crystal	space group	system	functional	remark	result
gallium zinc oxide (amorphous, 1 Ga per 5 Zn)	-	O atom (neighbours Zn at 1.80 Å (which has 3 O), Ga at 1.91 Å (4 O), Zn at 2.08 Å (4 O); 2.21 Å from the defect) at an O vacancy (charge +2; the missing O was bonded to 1 Ga and 3 Zn; nearest metals Ga at 2.0 Å, Zn at 2.1 Å, Zn at 2.6 Å, Zn at 2.7 Å and Ga at 3.2 Å), spectral broadening 1 eV, measured ZnO peak used as the energy calibration standard	LAK with a full core hole on r2SCAN geometries	such values missed their lab check; a learned potential made the glass	onset of the O K-edge absorption (where the cross-section reaches 0.25 Mb) 531.26 eV; centroid of the O K-edge absorption (over 528 to 548 eV) 538.76 eV; peak energy of the O K-edge absorption (1st of 4 peaks) 532.7 eV; peak energy of the O K-edge absorption (2nd of 4 peaks) 535.4 eV; peak energy of the O K-edge absorption (3rd of 4 peaks) 543.5 eV; peak energy of the O K-edge absorption (4th of 4 peaks) 546.9 eV
Si	-	Au_Si-Se_Si, charge 0, spin 1/2, about Cs symmetry, nucleus: Si with 4 Si at 2.32 to 2.36 Å, 3.84 Å from the atom with the most spin, mean of 2 alike	r2SCAN on HSE06 geometries	sensitive to the k-mesh; the isotropic part lacks core polarization	isotropic ²⁹Si hyperfine coupling a -23.6 MHz; axial ²⁹Si hyperfine coupling b (A∥ = a + 2b) -2.72 MHz
amorphous Ga-Zn oxide (Ga:Zn = 1:1)	-	O atom (bonded to 2 Ga and 1 Zn at 1.82 to 1.93 Å), defect-free, quenched sample 4	r²SCAN	such values missed their lab check; a learned potential made the glass	quadrupole coupling C_Q of ¹⁷O 5.66 MHz; field-gradient asymmetry η 0.57
monoclinic HfO2	P21/c	Pd on Hf's site, charge -1, spin 1/2, about C1 symmetry, nucleus: O with 2 Hf at 1.99 to 2.06 Å and 1 Pd at 2.22 Å, 2.22 Å from the atom with the most spin	r2SCAN on HSE06 geometries	-	quadrupole coupling eQVzz/h of ¹⁷O -2.94 MHz; net spin on the atom (in its Voronoi cell) 0.135 electrons
reaction Ir(C2H4)2(acac)* + O* → Ir(C2H4)2* + CH3C(O)2CHC(CH3)O* on Ir(111) precovered with 7.4 O per nm²	-	1.61 nm² cell, acac: acetylacetonate	harmonic transition-state theory on r2SCAN+rVV10//rev-vdW-DF2	the same calculation in rev-vdW-DF2 missed its lab check on clean surfaces' barriers; only an estimate, as no saddle converged; may be too fast, as any rise to the separated fragments isn't counted	log10 of the forward rate constant in s⁻¹ (200 °C, per site at unit coverages) -8.0; log10 of the forward rate constant in s⁻¹ (300 °C, per site at unit coverages) -3.9; log10 of the forward rate constant in s⁻¹ (400 °C, per site at unit coverages) -1.0
an adlayer of dmbd on Al/Ru-terminated RuAl(110)	-	1.77 nm² cell, dmbd: 2,3-dimethylbutadiene	RPBE//rev-vdW-DF2	not checked against measurements; at best metastable in rev-vdW-DF2; a forced packing, past saturation	mean adsorption energy per adsorbate (negative if bound) (4.5 per nm²) 1.73 eV
amorphous InGaZnO_x (In/Ga/Zn molar ratio 1/1/4)	-	Zn atom (bonded to 5 O; to 4 O without the defect; 3.67 Å from the defect) at interstitial H (charge -1; as H on metal; nearest metals Zn at 1.6 Å, Ga at 2.2 Å, Ga at 2.6 Å, Ga at 3.0 Å and Zn at 3.1 Å)	r²SCAN	not checked against measurements; a learned potential made the glass; usually not the lowest form at this charge; includes a lasting rearrangement of the glass; without the cell's charged background, about 0.2 eV higher per unit of positive charge; with the core hole its sign may differ	initial-state Zn 1s binding-energy shift (relative to its element's mean in the defect-free film) 0.11 eV; initial-state Zn 1s binding-energy shift (relative to the same atom without the defect) -0.12 eV
rock salt AlN with Li on 4.17% of the cation sites and P on 4.17% of the cation sites	-	stress-free, one quasi-random Al44Li2P2N48 cell	r2SCAN+rVV10	-	effective coordination number of N 5.8; mean bond length of N 2.006 Å